Computed values

Within r²SCAN+SOC, the (001) face of ZrRh₈Sb₂ (Immm) (18.2 Å film) is found to have a vacuum work function of 4.79 eV.

V_Hf⁰ (next to 5 Ge, 6 Hf and 4 Ti) in ordered Hf₂.₅Ti₂.₅Ge₃ (Amm2) (32-atom cell) was studied in HSE, where its N(E) within ~0.4 eV of EF equals 0.389 states/eV per atom.

The (100) face of YRh₂GaSi (P4/nmm) (8.1 Å film) was studied in r²SCAN, where its surface energy γ equals 1.62 J/m^2.

Within r²SCAN+SOC, CaF2-type PtAl₂ is found to have a N(E) within ~0.4 eV of EF of 0.371 states/eV per atom.

Within PET-OMat-S (machine-learned potential), a two-dimensional structure of MnGeSe₄ (P2/m) (1 layer) (remark: doubtful: it includes the strain energy of another functional's geometry) is found to have an E_f of -0.34 eV/atom.

Within BEEF-vdW, the (001) face of ScIrGa₂ (P2₁/m) (4.8 Å film) is found to have a vacuum work function of 4.18 eV.

The (010) surface of BeZnTe2 (Cm) (4.1 Å film) was studied in MACE-MPA-0 (machine-learned potential), where its surface energy γ equals 0.22 J/m^2.

A neutral Br vacancy (site 4 of 4) in ferroelectric alpha-K2ZnBr4 (P21) (28-atom cell, from the pure elements) was studied in PET-OMat-S (machine-learned potential), where its ΔEf equals 3.30 eV.

The (010) face of Ag₃BrI₂ (Imm2) (6.7 Å film) was studied in MVS, where its electron affinity (EA) equals 3.43 eV.

A neutral O interstitial in AgIn2 (Fm-3m) (24-atom cell) was studied in HSE, where its N(E) within ~0.4 eV of EF equals 0.298 states/eV per atom.

The (010) face of Zr₂IrP (P2₁/m) (5.7 Å film) was studied in r²SCAN, where its vacuum work function equals 3.65 eV.

A two-dimensional structure of LiSO₃F (C2/m) (2 layers) was studied in HSE, where its electron affinity (EA) equals 1.34 eV.

Within r²SCAN+rVV10, the (101) face of Rb₂PdBr₄Cl₂ (I4/mmm) (5.9 Å film) is found to have a surface energy γ of 0.17 J/m^2.

ScZrSe₃ (P6̄c2) was studied in DFT-LDA (remark: doubtful: it includes the strain energy of another functional's geometry), where its E_f equals -1.56 eV/atom.

Within r²SCAN+SOC, the (100) face of Ta₉Nb₂ (C2/m) (7.7 Å film) is found to have a surface energy γ of 2.87 J/m^2.

Within HSE12s+SOC, CsBiN (C2/m) is found to have a calculated band gap of 0.00 eV.

Within PET-OMat-S (machine-learned potential), Sr3Ca15Bi2Te16 (C2/m) (middle pair) is found to have a binding energy Eb of the defect pair (negative for attraction) of 0.314 eV.

Mg2Hg3Te3SSe (C2221) was studied in r²SCAN, where its mean atomic volume equals 31.2 Å³ per atom.

The (101̄0) face of Ta₂Mn₃Si (P6₃/mmc) (4.2 Å film) was studied in PET-OMat-S (machine-learned potential), where its surface energy γ equals 2.94 J/m^2.

Within evGW0@PBEsol, CdBiO₃ (R3) is found to have a calculated band gap of 1.77 eV.

V_Y⁰ in Y₂CS (R3̄m) (28-atom cell, from the pure elements) was studied in HSE (remark: doubtful: it includes the strain energy of another functional's geometry), where its ΔEf equals 8.23 eV.

Pb_Nb in Cr3Si-type Nb₃Pt (8.33% Pb) was studied in r²SCAN, where its N(E) within ~0.4 eV of EF equals 0.823 states/eV per atom.

SrZnC₂N₄ (P2₁/m) was studied in LC-ωPBE, where its calculated largest energy gap near the Fermi level equals 9.722 eV and its calculated electronic gap between occupied and empty levels equals 9.722 eV.

Within GGA-PBEsol, the (110) face of polar orthorhombic HfO₂ (Pca2₁) (7.2 Å film) is found to have an electron affinity (EA) of 1.93 eV. In experiments on HfO2 (phase not stated), the electron affinity is 2.5 eV.